Task: estimate the HSE06-D3(BJ)//r2SCAN+rVV10 result for tricarbonyl(trimethylenemethane)ruthenium adsorbed on a full inhibitor layer of trimethoxy(propyl)silane (bound by Si(nPr)(OMe)3 + H* → SiC5H13O2* + CH4O; 2.5 per nm²), less one molecule per cell, on amorphous HfO2 with 6.7 OH/nm² (simulation cell cross-section 1.19 nm²) (remark: not checked against measurements; one patch of a glass that a learned potential made).
Answer: energy change on adsorption of the intact molecule (negative if bound) -0.75 eV

Task: estimate the DFT (r2SCAN) result for a vacancy–W defect pair (V_In–W_In) in cubic In2O3 (charge 0, on the In site with 6 O at 2.18 Å and the In site with 6 O at 2.13 to 2.23 Å, atom: In with 6 O at 2.09 to 2.45 Å, 3.4 Å from the defect).
Answer: In Bader charge q (ground state) 1.93 e and Δq_Bader(In) relative to the pristine bulk 0.00 e

Q: What does DFT (r2SCAN) give for near-interfacial V_O in an amorphous SiO2/InGaZnO4 bilayer, both layers amorphous (with the Fermi level at the a-InGaZnO4 VBM and O2 molecules as reference state, 1.6 Å into a-SiO2 from interface 1, bonds to 2 silicon and 1 zinc) (remark: one site in one model; a nearby site is lower; a lower state of another sort isn't counted; not checked against measurements)?
A: The defect formation energy in charge state +1 is 5.34 eV.

Q: What does hybrid DFT (HSE06) give for an Ag interstitial (Ag_i) in c-Si (minimum-energy configuration at every charge state)?
A: The isotropic elastic dipole in charge state +1 with the Fermi level at the VBM (positive for lattice expansion) is 8.8 eV.

Task: estimate the rev-vdW-DF2//r2SCAN+rVV10 result for (cyclopentadienyl)tris(dimethylamido)hafnium adsorbed on a full inhibitor layer of HCOOH (bound by HCOOH → CHO2* + ½ H2; 7.6 per nm²) on clean (0001) facet of Ru (simulation cell cross-section 1.57 nm²) (remark: not checked against measurements).
Answer: energy change on adsorption of the intact molecule (negative if bound) -0.91 eV

Task: estimate the transition-state theory on ωB97M-V//r2SCAN+rVV10 result for MoCl5 adsorbed on a full inhibitor layer of bis(dimethylamino)dimethylsilane (bound by SiMe2(NMe2)2 + H* → SiC4H12N* + C2H7N; 2.3 per nm²), less one molecule per cell, on hydroxylated monoclinic ZrO2(-111), with 4.5 bridging OH per nm² (1.33 nm² cell) (remark: not checked against measurements; with estimated vibrations).
Answer: Arrhenius activation energy Ea,des for desorption of the intact molecule, T = 400 °C 3.82 eV, common logarithm of k_des in s⁻¹ for the molecularly adsorbed species leaving intact at 250 °C -19.1, common logarithm of k_des in s⁻¹ for the molecularly adsorbed species leaving intact at 400 °C -10.8 and common logarithm of k_des in s⁻¹ for the molecularly adsorbed species leaving intact at 550 °C -5.6

Task: estimate the scalar-relativistic r2SCAN result for a free neutral H atom (lowest spin-unrestricted state found).
Answer: net number of unpaired spins 1 and highest occupied orbital energy -8.03 eV

Task: estimate the r2SCAN+rVV10 result for the reaction Ru(EtCp)2 → C14H17Ru* + H* (by C-H scission; Ru(EtCp)2 = bis(ethylcyclopentadienyl)ruthenium) at a full inhibitor layer of acetylacetone (enol) (bound by Hacac → C5H7O2* + ½ H2; 3.3 per nm²), less one molecule per cell, on bare Mo(110) (1.54 nm² cell) (remark: not checked against measurements).
Answer: ΔEr for forming the adsorbed products from the non-interacting reactants -0.54 eV